{"formula": "tetragonal LiCa₂C₃H(110) surface", "sg": "P4/mbm", "case": "Li₂H₂-terminated, with Ca beneath, from the bulk band edges", "xc": "HSE06 hybrid DFT", "electron affinity χ [eV]": 0.44}
{"formula": "Cu2TeS3", "sg": "Cc", "case": "(010) surface, ending in CuS over S, from the bulk band edges", "xc": "r2SCAN meta-GGA", "electron affinity χ [eV]": 3.92}